compound, space group, system, functional, remark, result, experiment
rhombohedral Al3In4N2Sb5, "R3m, no. 160", -, DFT (r2SCAN), -, lowest zone-center optical phonon frequency (negative if imaginary) -181.5 cm⁻¹, -
tetragonal InAs (indium arsenide), "I4/m, no. 87", -, MACE-MPA-0 (machine-learned potential), -, ΔEf 0.09 eV per atom, "InAs (cubic, F-43m): formation enthalpy -58 kJ/mol"
scheelite lutetium orthovanadate, -, +3% shear deformation between [100] and [001], DFT (PBEsol), -, "lowest zone-center optical phonon frequency (negative if imaginary) 109.3 cm⁻¹; average electronic part of the relative permittivity 5.343; n_avg (long-wavelength limit, mean over directions) 2.311", -
cubic GaMnPd2, "Fm-3m, no. 225", -, MACE-MPA-0 (machine-learned potential), -, ΔEf -0.49 eV per atom, formation enthalpy -218 kJ/mol (L21)
trigonal AcCuO6Te, "P312, no. 149", +2.4% shear deformation between [11-20] and [0001], hybrid DFT (HSE06), -, largest on-site spin moment 1.105 μ_B; strain energy 1.529 meV/atom; shearing stress (τ) 1.498 GPa, -
rhombohedral CGe8Sn, "R3m, no. 160", -, PET-OMAD-S (machine-learned potential), -, V/N 21.6 Å³ per atom, -
ScZr4TiSi4, P4/m, -, PET-OMat-S (machine-learned potential), -, Voigt–Reuss–Hill shear modulus 76.90 GPa; modulus of elasticity (Hill average) 190.8 GPa; elastic tensor component C11 220.6 GPa; elastic tensor component C12 58.22 GPa; elastic tensor component C13 91.58 GPa; elastic tensor component C33 179.1 GPa, -
Pb2Mg2S3Se, R-3m, -, DFT-LDA, doubtful: the cell isn't fully relaxed, V/N 21.6 Å³ per atom, -